Computed values

* Ba2MnAs2 [Ibam], at 600 K: r2SCAN+rVV10 100 × F_cubic/F_harmonic at classical thermal displacements 27, four-phonon percentage of the total scattering rate of heat-carrying phonons 11, percent of lattice heat conduction due to interband phonon tunneling 15
* Y₂AgAuO₄ [P-6m2], 300 K: r2SCAN meta-GGA 100 × F_cubic/F_harmonic at classical thermal displacements 19, four-phonon percentage of the total scattering rate of heat-carrying phonons 15, percent of lattice heat conduction due to interband phonon tunneling 1
* MnSc2CrO6 [P21/c], at 300 K: r2SCAN+U 100 × F_cubic/F_harmonic at classical thermal displacements 14, four-phonon percentage of the total scattering rate of heat-carrying phonons 8, percent of lattice heat conduction due to interband phonon tunneling 9
* SrBi₂O₄ [C2/m], 300 K: r2SCAN+rVV10 100 × F_cubic/F_harmonic at classical thermal displacements 16, four-phonon percentage of the total scattering rate of heat-carrying phonons 9, percent of lattice heat conduction due to interband phonon tunneling 13
* ordered In₀.₂₅Al₀.₇₅N [Cm], 600 K: r2SCAN meta-GGA 100 × F_cubic/F_harmonic at classical thermal displacements 19, four-phonon percentage of the total scattering rate of heat-carrying phonons 6, percent of lattice heat conduction due to interband phonon tunneling 1
* zircon-type cerium(IV) silicate, 300 K: r2SCAN meta-GGA 100 × F_cubic/F_harmonic at classical thermal displacements 14, four-phonon percentage of the total scattering rate of heat-carrying phonons 5, percent of lattice heat conduction due to interband phonon tunneling 3
* cadmium metaarsenate [P-31m], 600 K: r2SCAN meta-GGA 100 × F_cubic/F_harmonic at classical thermal displacements 15, four-phonon percentage of the total scattering rate of heat-carrying phonons 12, percent of lattice heat conduction due to interband phonon tunneling 8
* Ba₂Gd(CO₃)₂F₃ [Pbcn], 300 K: r2SCAN meta-GGA 100 × F_cubic/F_harmonic at classical thermal displacements 14, four-phonon percentage of the total scattering rate of heat-carrying phonons 17, percent of lattice heat conduction due to interband phonon tunneling 21